Q: What does DFT (PBEsol) give for LaBaS2F (P4/nmm)?
A: The incompressibility is 55 GPa.

Q: What does MACE-MPA-0 (machine-learned potential) give for Nb3AsP2 (Fdd2)?
A: The incompressibility is 203 GPa.

Q: What does PET-OMat-S (machine-learned potential) give for Ni4CoFe5 (P4/mmm)?
A: The incompressibility is 161 GPa.

Task: estimate the PET-OMat-S (machine-learned potential) result for AuZr2HfN (P4/mmm).
Answer: incompressibility 164 GPa

Task: estimate the DFT (PBEsol) result for TiRb2BrCl5 (I4mm).
Answer: incompressibility 14 GPa

Task: estimate the PET-OMat-S (machine-learned potential) result for Ta4HfC5 (I4/mmm).
Answer: incompressibility 295 GPa

Q: What does Stillinger-Weber (force field) give for Cd5HgS3TeSe2 (Cm)?
A: The incompressibility is 55 GPa.

Q: What does PET-OMat-S (machine-learned potential) give for Pt2AuAg8 (C2/m)?
A: The incompressibility is 111 GPa.

Task: estimate the hybrid DFT (HSE06) result for Ga2SiSe (I-42d).
Answer: incompressibility 63 GPa

Q: What does MACE-MPA-0 (machine-learned potential) give for NbCo3 (Pmmn)?
A: The incompressibility is 219 GPa.

Task: estimate the DFT (PBEsol) result for GaZnAg (P3m1).
Answer: incompressibility 90 GPa

Task: estimate the PET-MAD-S 1.6 (machine-learned potential) result for ZnCd4STe4 (Imm2).
Answer: incompressibility 43 GPa

Task: estimate the SevenNet-l3i5 (machine-learned potential) result for Mn5V4Nb (P4/mmm).
Answer: incompressibility 240 GPa

Q: What does DFT (PBEsol) give for CuPdLaCa (Pm)?
A: The incompressibility is 56 GPa.

Task: estimate the DFT (r2SCAN) result for Ni4PdCoPt2Si4 (I4mm).
Answer: incompressibility 222 GPa

Q: What does PET-OMat-S (machine-learned potential) give for RhFeTi4 (P4/mmm)?
A: The incompressibility is 151 GPa.

Q: What does DFT (PBEsol) give for CaPdCuZn (R3m)?
A: The incompressibility is 57 GPa.

Q: What does DFT (PBEsol) give for Zn2MoTi3 (Cmmm)?
A: The incompressibility is 139 GPa.

Task: estimate the PET-OMAD-S (machine-learned potential) result for In3Tl5Te4 (P3m1).
Answer: incompressibility 25 GPa

Q: What does PET-MAD-S 1.6 (machine-learned potential) give for Zr3C (R-3m)?
A: The incompressibility is 103 GPa.

Q: What does EAM (force field) give for Ni3Pt3Co (R3m)?
A: The incompressibility is 194 GPa.

Q: What does DFT (PBEsol) give for Ni6Fe (I4/mmm)?
A: The incompressibility is 222 GPa.

Task: estimate the SevenNet-0 (machine-learned potential) result for HgAg2SiOTe2Se (Cm).
Answer: incompressibility 26 GPa

Task: estimate the rVV10 result for ZrSi3S8 (P-3m1).
Answer: incompressibility 42 GPa